DFT results

Sb3Te (space group R-3m) by r2SCAN+rVV10 => states at the Fermi level per eV per atom of its element (Sb 5s) 0.051, states at the Fermi level per eV per atom of its element (Sb 5p) 0.58, states at the Fermi level per eV per atom of its element (Te 5s) 0.070, states at the Fermi level per eV per atom of its element (Te 5p) 0.29
V5Fe4Ru (space group P4/mmm) by r2SCAN => states at the Fermi level per eV per atom of its element (V 3d) 1.25, states at the Fermi level per eV per atom of its element (Fe 3d) 0.52, states at the Fermi level per eV per atom of its element (Ru 4d) 0.56
RuIr4Ga5 (space group P4/mmm) by r2SCAN => states at the Fermi level per eV per atom of its element (Ru 4d) 0.36, states at the Fermi level per eV per atom of its element (Ir 5d) 0.21, states at the Fermi level per eV per atom of its element (Ga 4s) 0.040, states at the Fermi level per eV per atom of its element (Ga 4p) 0.062
Pd7SbTe2 (space group I4/mmm) by r2SCAN => states at the Fermi level per eV per atom of its element (Pd 4d) 0.37, states at the Fermi level per eV per atom of its element (Sb 5s) 0.087, states at the Fermi level per eV per atom of its element (Sb 5p) 0.60, states at the Fermi level per eV per atom of its element (Te 5s) 0.072, states at the Fermi level per eV per atom of its element (Te 5p) 0.53
Ca12Au5N2 (space group C2/m) by r2SCAN => states at the Fermi level per eV per atom of its element (Ca 3d) 0.27, states at the Fermi level per eV per atom of its element (Au 5d) 0.016, states at the Fermi level per eV per atom of its element (N 2p) 0.12
Sc8NiAu2 (space group C2/m) by r2SCAN => states at the Fermi level per eV per atom of its element (Sc 3d) 0.48, states at the Fermi level per eV per atom of its element (Ni 3d) 0.29, states at the Fermi level per eV per atom of its element (Au 5d) 0.043
CoPdPt (space group Cmcm) by r2SCAN => states at the Fermi level per eV per atom of its element (Co 3d) 0.87, states at the Fermi level per eV per atom of its element (Pd 4d) 0.50, states at the Fermi level per eV per atom of its element (Pt 5d) 0.39
YbCd2Sb2 (space group P-3m1) by r2SCAN+rVV10 => states at the Fermi level per eV per atom of its element (Yb 5d) 0.064, states at the Fermi level per eV per atom of its element (Yb 4f) 0.51, states at the Fermi level per eV per atom of its element (Cd 4d) 0.002, states at the Fermi level per eV per atom of its element (Sb 5s) 0.003, states at the Fermi level per eV per atom of its element (Sb 5p) 0.066
Ni2ZnP2 (space group C2/m) by r2SCAN => states at the Fermi level per eV per atom of its element (Ni 3d) 0.52, states at the Fermi level per eV per atom of its element (Zn 3d) 0.008, states at the Fermi level per eV per atom of its element (P 3p) 0.33
Mn2CoRu (space group P4/mmm) by r2SCAN => states at the Fermi level per eV per atom of its element (Mn 3d) 0.37, states at the Fermi level per eV per atom of its element (Co 3d) 0.23, states at the Fermi level per eV per atom of its element (Ru 4d) 0.94
Ca5Au6In (space group Immm) by r2SCAN => states at the Fermi level per eV per atom of its element (Ca 3d) 0.54, states at the Fermi level per eV per atom of its element (Au 5d) 0.041, states at the Fermi level per eV per atom of its element (In 5s) 0.075, states at the Fermi level per eV per atom of its element (In 5p) 0.71
V13Al3 (space group Amm2) by r2SCAN => states at the Fermi level per eV per atom of its element (V 3d) 1.01, states at the Fermi level per eV per atom of its element (Al 3p) 0.22
MnCo3 (space group I4/mmm) by r2SCAN => states at the Fermi level per eV per atom of its element (Mn 3d) 0.38, states at the Fermi level per eV per atom of its element (Co 3d) 0.56
V2FeGe (space group P21/m) by r2SCAN => states at the Fermi level per eV per atom of its element (V 3d) 0.54, states at the Fermi level per eV per atom of its element (Fe 3d) 0.70, states at the Fermi level per eV per atom of its element (Ge 4s) 0.007, states at the Fermi level per eV per atom of its element (Ge 4p) 0.11
La4SbTeS2 (space group Imma) by r2SCAN+rVV10 => states at the Fermi level per eV per atom of its element (S 3p) 0.043
ordered RhGa0.5Al0.5 (space group P4/mmm) by r2SCAN => states at the Fermi level per eV per atom of its element (Rh 4d) 0.36, states at the Fermi level per eV per atom of its element (Ga 4s) 0.008, states at the Fermi level per eV per atom of its element (Ga 4p) 0.16, states at the Fermi level per eV per atom of its element (Al 3p) 0.13